- LiAgSr2Br6 [R3]: r2SCAN with spin–orbit coupling valence-band spin splitting 1 meV, magnitude of the conduction-band spin splitting 0.00 meV
- Y2OTe2 [Ibam]: r2SCAN with spin–orbit coupling valence-band spin splitting 0.00 meV, k-linear spin-splitting coefficient of the valence band 0.00 eV Å, magnitude of the conduction-band spin splitting 0.00 meV, spin-splitting parameter α of the conduction band 0.00 eV Å
- Bi2AlSe4Br [C2/m]: r2SCAN with spin–orbit coupling valence-band spin splitting 0.00 meV, k-linear spin-splitting coefficient of the valence band 0.00 eV Å, magnitude of the conduction-band spin splitting 0.00 meV, spin-splitting parameter α of the conduction band 0.00 eV Å
- KCeNbO5 [C2/c]: r2SCAN with spin–orbit coupling valence-band spin splitting 0.00 meV, k-linear spin-splitting coefficient of the valence band 0.00 eV Å, magnitude of the conduction-band spin splitting 0.00 meV, spin-splitting parameter α of the conduction band 0.00 eV Å